Computed values

amorphous GaZnO_x (Ga/Zn = 1/5), O atom (bonded to 4 Zn; 2.92 Å from the defect) at interstitial H (charge -1; as H on metal; nearest metals Zn at 1.7 Å, Zn at 2.0 Å, Zn at 2.4 Å, Zn at 2.5 Å and Zn at 2.9 Å); r2SCAN meta-GGA (remark: such values missed their lab check; a learned potential made the glass; usually not the lowest form at this charge; the sign means little, as η is near 1); quadrupole coupling C_Q of ¹⁷O: -2.29 MHz; field-gradient asymmetry η: 0.98
amorphous phase of In-Ga-Zn-O with 1:4:1 cation stoichiometry, O atom (bonded to 1 In, 1 Ga and 1 Zn; 2.78 Å from the defect) at interstitial H (charge -1; as H on metal; nearest metals Ga at 1.6 Å, Zn at 2.4 Å, Ga at 2.8 Å, Zn at 2.9 Å and Ga at 3.0 Å); r2SCAN meta-GGA (remark: such values missed their lab check; a learned potential made the glass; usually not the lowest form at this charge); quadrupole coupling C_Q of ¹⁷O: 5.23 MHz; field-gradient asymmetry η: 0.08
amorphous InZnO_x (In/Zn = 1/3), O atom (bonded to 2 In and 2 Zn; 3.73 Å from the defect) at an O vacancy holding one H (charge -1; as H on metal; the missing O was bonded to 3 In and 1 Zn; nearest metals Zn at 1.8 Å, In at 1.9 Å, Zn at 2.0 Å, In at 2.8 Å and In at 3.7 Å); r2SCAN meta-GGA (remark: such values missed their lab check; a learned potential made the glass; it may ionize in a larger cell; metals trap two of the electrons, and in HSE06 such forms are almost never as stable as charge +1; includes a lasting rearrangement of the glass); quadrupole coupling C_Q of ¹⁷O: -1.97 MHz; field-gradient asymmetry η: 0.47
amorphous InZnO_x (In/Zn = 5/1), O atom (bonded to 4 In; 3.64 Å from the defect) at interstitial H (charge -1; as a hydroxyl; nearest metals Zn at 2.4 Å, In at 2.6 Å, In at 2.9 Å, In at 3.0 Å and In at 3.0 Å); LAK on r2SCAN geometries (remark: such values missed their lab check; a learned potential made the glass; the structure isn't a minimum in HSE06; it may ionize in a larger cell; metals trap two of the electrons, and in HSE06 such forms are almost never as stable as charge +1; includes a lasting rearrangement of the glass); quadrupole coupling C_Q of ¹⁷O: 0.73 MHz